First-principles data

Within r2SCAN+rVV10, MnAlSb2O6 (P-1) is found to have a modulus of rigidity of 28 GPa and a Young's modulus of 70 GPa.

PbAl2Sb2O7 (R32) was studied in DFT (r2SCAN), where its modulus of rigidity equals 24 GPa and its Young's modulus equals 65 GPa.

SiP2 (Pmc21) was studied in r2SCAN+rVV10, where its modulus of rigidity equals 19 GPa and its Young's modulus equals 46 GPa.

Si6C8N3F15 (P-3) was studied in r2SCAN+rVV10, where its modulus of rigidity equals 33 GPa and its Young's modulus equals 83 GPa.

Within DFT (r2SCAN), BaPtGe3 (I4mm) is found to have a modulus of rigidity of 46 GPa and a Young's modulus of 116 GPa.

Within r2SCAN+rVV10, Cs3Ag3Bi2 (R-3m) is found to have a modulus of rigidity of 7 GPa and a Young's modulus of 20 GPa.

Within DFT (r2SCAN), NbCo3B2 (P6/mmm) is found to have a modulus of rigidity of 176 GPa and a Young's modulus of 439 GPa.

Within r2SCAN+rVV10, TlLuMg3S5 (P2/m) is found to have a modulus of rigidity of 42 GPa and a Young's modulus of 103 GPa.

Within r2SCAN+rVV10, SrAgAs (P63/mmc) is found to have a modulus of rigidity of 37 GPa and a Young's modulus of 92 GPa.

Within DFT (r2SCAN), Mg3Hf3Os2In2 (P4/mmm) is found to have a modulus of rigidity of 36 GPa and a Young's modulus of 95 GPa.

TiHg (P4/nmm) (non-spin-polarized) was studied in DFT (r2SCAN), where its modulus of rigidity equals 20 GPa and its Young's modulus equals 57 GPa.

Within DFT (r2SCAN), LaPd2Be (Cmcm) is found to have a modulus of rigidity of 24 GPa and a Young's modulus of 66 GPa.